Computed values

According to r2SCANh, Ti15VO24 (P1) has a crystallographic density Dx of 4.56 g cm⁻³ and a signed distance to the hull of all other phases (positive above) of 7 meV atom⁻¹. According to r2SCAN meta-GGA, Zr2Fe3Si (P63/mmc) has a crystallographic density Dx of 7.15 g cm⁻³, a signed distance to the hull of all other phases (positive above) of -4 meV atom⁻¹, a cohesive energy per atom of 5.46 eV per atom and a density of states at the Fermi level of 0.43 per eV per atom. At the r2SCAN meta-GGA level, Mg3MoN4 (Pmn21) shows a crystallographic density Dx of 3.65 g cm⁻³, a signed distance to the hull of all other phases (positive above) of -82 meV atom⁻¹ and a cohesive energy per atom of 4.74 eV per atom. At the revTPSS level, Au3Pd4Y (Pmma) shows a crystallographic density Dx of 13.79 g cm⁻³ and a density of states at the Fermi level of 0.32 per eV per atom.